Simulation summary

Compound, Case, Functional, Remark, Thermodynamic threshold energy at 0 K [eV]
dissociative electron attachment to gas-phase BOBr yielding BBr⁻ + O, -, B2GP-PLYP-D3(BJ)//ωB97X-D3(BJ), not checked against measurements, 8.18
gas-phase ion-pair formation e⁻ + SbH2Ph → SbHPh⁺ + H⁻ + e⁻, -, ωB97M-V//ωB97X-D3(BJ), not checked against measurements, 9.39
H⁺ fragment ion production via e⁻ + SbHBr → SbBr + H⁺ + 2e⁻ in the gas phase, -, PBE0-D3(BJ)//ωB97X-D3(BJ), not checked against measurements, 16.08
gas-phase dipolar dissociation e⁻ + In(NCO) → In⁺ + NCO⁻ + e⁻, -, PBE0-D3(BJ)//ωB97X-D3(BJ), not checked against measurements, 6.53
"process e⁻ + W(CO)5(PH3) → W(CO)5⁻ + PH3 (DEA, gas phase)", -, B2GP-PLYP-D3(BJ)//ωB97X-D3(BJ), not checked against measurements, -0.28
gas-phase ion-pair dissociation e⁻ + GeFI2 → GeFI⁺ + I⁻ + e⁻, -, B2GP-PLYP-D3(BJ)//ωB97X-D3(BJ), not checked against measurements, 7.31
dissociative attachment of a free electron to an isolated VH molecule producing V and H⁻, -, CCSD(T)//ωB97X-D3(BJ), not checked against measurements; a ground state's spin is unsure, 1.63
gas-phase dissociative ionization e⁻ + FeCpMe(CO) → FeMe(CO)⁺ + Cp + 2 e⁻, -, ωB97M-V//ωB97X-D3(BJ), not checked against measurements, 10.23
gas-phase ion-pair formation e⁻ + TiCp(OMe) → Ti(OMe)⁺ + Cp⁻ + e⁻, -, ωB97M-V//ωB97X-D3(BJ), not checked against measurements, 8.83
the gas-phase ion-pair formation e⁻ + CoMe(CO)2 → CoMe(CO)⁻ + CO⁺ + e⁻, -, r²SCAN-D4//ωB97X-D3(BJ), not checked against measurements, 13.67
the gas-phase dissociative electron attachment e⁻ + BH3(PH3) → BH2(PH3) + H⁻, -, CCSD(T)//ωB97X-D3(BJ), not checked against measurements, 3.19
the gas-phase dissociative ionization e⁻ + GaF3(PMe3) → GaF2(PMe3)⁺ + F + 2 e⁻, -, B2GP-PLYP-D3(BJ)//ωB97X-D3(BJ), not checked against measurements, 11.79
the gas-phase dissociative electron attachment e⁻ + Ir(EtCp)(C2H4) → Ir(EtCp)⁻ + C2H4, -, r²SCAN-D4//ωB97X-D3(BJ), not checked against measurements, 1.88
gas-phase ion-pair dissociation e⁻ + SnCl2Br2 → SnClBr2⁺ + Cl⁻ + e⁻, -, PBE0-D3(BJ)//ωB97X-D3(BJ), not checked against measurements, 8.30
gas-phase ion-pair dissociation e⁻ + CF3CF2CH3 → CH3CF2CF2⁺ + F⁻ + e⁻, "parent molecule: 1,1,1,2,2-pentafluoropropane", ωB97M-V//ωB97X-D3(BJ), not checked against measurements, 10.53
gas-phase dissociative ionization e⁻ + Hguan → (CH3)2NC(NH)NCH(CH3)2⁺ (rearranged) + iPr + 2 e⁻, "parent molecule: N,N'-diisopropyl-N'',N''-dimethylguanidine", ωB97M-V//ωB97X-D3(BJ), -, 8.76
the gas-phase ion-pair formation e⁻ + GeCl4(PMe3) → GeCl4⁻ + PMe3⁺ + e⁻, -, B2GP-PLYP-D3(BJ)//ωB97X-D3(BJ), not checked against measurements, 6.30
the gas-phase dissociative ionization e⁻ + SnCl2(OiPr) → SnCl2⁺ + OiPr + 2 e⁻, -, PBE0-D3(BJ)//ωB97X-D3(BJ), not checked against measurements, 11.20
gas-phase electron-impact dissociative ionization e + F3NO → NF3⁺ + O + 2e, -, PBE0-D3(BJ)//ωB97X-D3(BJ), not checked against measurements, 15.28
the gas-phase dissociative electron attachment e⁻ + ZrF3(NMe2) → ZrF2(NMe2)⁻ + F, -, PBE0-D3(BJ)//ωB97X-D3(BJ), not checked against measurements, 6.02
"process e⁻ + Si2H3 → SiH2⁻ + SiH (DEA, gas phase)", parent molecule: disilenyl radical, r²SCAN-D4//ωB97X-D3(BJ), not checked against measurements, 1.41
"the gas-phase dissociative electron attachment e⁻ + 1,3,5-C6H3F3 → C6H2F3 (SMILES Fc1[c]c(F)cc(F)c1) + H⁻", "parent molecule: 1,3,5-trifluorobenzene", B2GP-PLYP-D3(BJ)//ωB97X-D3(BJ), not checked against measurements, 4.55
gas-phase dissociative electron attachment e⁻ + SbH2(OMe) → SbH2 + OCH3⁻, -, PBE0-D3(BJ)//ωB97X-D3(BJ), not checked against measurements, 1.17
gas-phase electron-impact dissociative ionization e + TeO2Cl → TeO2⁺ + Cl + 2e, -, ωB97M-V//ωB97X-D3(BJ), not checked against measurements, 11.98
gas-phase dissociative ionization e⁻ + CoMe(CO)3 → Co(CO)3 + CH3⁺ + 2 e⁻, -, B2GP-PLYP-D3(BJ)//ωB97X-D3(BJ), not checked against measurements; the double hybrid and the other functionals disagree; a ground state's spin is unsure; spin-contaminated, 12.67
loss of F⁻ from SiF2(SH) on gas-phase electron attachment to leave neutral SiF(SH), -, r²SCAN-D4//ωB97X-D3(BJ), not checked against measurements, 1.58
"process e⁻ + TiF2(NH2) → TiF2⁻ + NH2 (DEA, gas phase)", -, B2GP-PLYP-D3(BJ)//ωB97X-D3(BJ), not checked against measurements, 3.09
the gas-phase ion-pair formation e⁻ + AlCl(OtBu) → Al(OtBu)⁺ + Cl⁻ + e⁻, -, PBE0-D3(BJ)//ωB97X-D3(BJ), not checked against measurements, 7.98
gas-phase dissociative ionization e⁻ + MoMe3 → MoMe2⁺ + CH3 + 2 e⁻, -, ωB97M-V//ωB97X-D3(BJ), not checked against measurements, 9.81
"process e⁻ + RuH(PF3) → RuH⁻ + PF3 (DEA, gas phase)", -, CCSD(T)//ωB97X-D3(BJ), not checked against measurements, 1.38
gas-phase ion-pair formation e⁻ + SiCl3(OMe) → SiCl2(OMe)⁺ + Cl⁻ + e⁻, -, r²SCAN-D4//ωB97X-D3(BJ), not checked against measurements, 8.49
the gas-phase dissociative ionization e⁻ + ZnH(tBu) → ZnH⁺ + tBu + 2 e⁻, -, CCSD(T)//ωB97X-D3(BJ), not checked against measurements, 10.61